Computed values

DFT-HSE06 gives the (110) tetragonal ZrY<sub>2</sub>As<sub>3</sub> surface (I4/mmm) (11.3 Å thick layer) a work function Φ of 3.5 eV.